Ga2SbBi (P-4m2) by PET-OMAD-S (machine-learned potential) -> E<sub>form</sub> -0.03 eV per atom
In2Ga2NSb3 (R-3m) by hybrid DFT (HSE06) -> E<sub>form</sub> 0.29 eV per atom
MoW3S7Te (P3m1) by HSE06+D3(BJ) (remark: doubtful: it includes the strain energy of another functional's geometry) -> E<sub>form</sub> -0.85 eV per atom
TaNbB4 (Cmmm) by DFT (r2SCAN) -> E<sub>form</sub> -0.72 eV per atom
HfTaNbWSi<sub>2</sub> (Ama2) by DFT (r2SCAN) -> E<sub>form</sub> -0.53 eV per atom
KPbCoH<sub>6</sub> (Cm) by hybrid DFT (HSE06) (remark: doubtful: it includes the strain energy of another functional's geometry) -> E<sub>form</sub> -0.02 eV per atom
SiSbTe3 (P1, #1) by rev-vdW-DF2 -> E<sub>form</sub> 0.00 eV per atom
NiTiO<sub>3</sub> (Pnma) by DFT-PBEsol -> E<sub>form</sub> -2.04 eV per atom; vs observed: NiTiO3 (R-3): formation enthalpy -1202.4 kJ/mol (298 K)
Sc6MnZnN2 (R32) by AM05 (remark: doubtful: it includes the strain energy of another functional's geometry) -> E<sub>form</sub> -0.91 eV per atom
PtRe<sub>2</sub>Se<sub>2</sub>Te<sub>4</sub> (P-6m2) by r²SCAN+rVV10 -> E<sub>form</sub> 0.13 eV per atom
Hg<sub>2</sub>Zn<sub>3</sub>Se<sub>3</sub>Te<sub>2</sub> (Cm) by hybrid DFT (HSE06) -> E<sub>form</sub> -0.55 eV per atom
TaWCo<sub>3</sub>Al<sub>3</sub> (Pmm2) by AM05 (remark: doubtful: it includes the strain energy of another functional's geometry) -> E<sub>form</sub> -0.15 eV per atom
BaSrO2 (P-3m1) by DFT (r2SCAN) -> E<sub>form</sub> -2.80 eV per atom
Sn2Ta2SSe7 (P3m1) by rev-vdW-DF2 -> E<sub>form</sub> -0.55 eV per atom
Li<sub>2</sub>CdSiSe<sub>4</sub> (I-42m) by hybrid DFT (HSE06) (remark: doubtful: it includes the strain energy of another functional's geometry) -> E<sub>form</sub> -0.95 eV per atom
LaAgPb2Al (I-4m2) by DFT (r2SCAN) -> E<sub>form</sub> -0.24 eV per atom